Al3Cr4W2C3 (C2/c); DFT (r2SCAN); largest spin moment within a sphere 1.50 μB; best other order less best altermagnet -136 meV per magnetic atom
YTa2B6 (P6/mmm); DFT (r2SCAN); width of hyperbolic range 0.00 eV; mean interband ε2 from 800 to 2500 nm 26
LaIBrF (R3m); r2SCAN+rVV10; electron density of states mass 6.8 m_e; effective density of conduction states at 300 K 4.4e+20 per cm³; distance to the next conduction band 0.20 eV; hole mass 1.5 m_e; hole density of states mass 3.3 m_e; effective density of valence states at 300 K 1.5e+20 per cm³
C22H18 (P-1); r2SCAN+rVV10; nearest neighbours (C–H) 1.08 Å; nearest neighbours (C–C) 1.39 Å
CuSeO3 (P-1); r2SCAN+U; electrons per atom (filled shells, Cu 3d) 9.2; band centre from the valence band top (filled shells, Cu 3d) -3.48 eV; electrons per atom (filled shells, Se 4p) 2.1; band centre from the valence band top (filled shells, Se 4p) -5.06 eV; electrons per atom (filled shells, O 2p) 5.0; band centre from the valence band top (filled shells, O 2p) -3.23 eV
AuCu4Sr2As3 (P-4m2); DFT (r2SCAN); absorption of a small sphere in water (400 to 700 nm) 18 μm²/μm³; absorption of a small sphere in water (700 to 1350 nm) 7.4 μm²/μm³
RuCoMnNb (F-43m); DFT (r2SCAN); reflectance (450 nm) 62 %; reflectance (550 nm) 55 %; reflectance (633 nm) 57 %; reflectance (650 nm) 58 %
Zn2MgLa6 (Immm); DFT (r2SCAN); states at the Fermi level 1.28 per eV per atom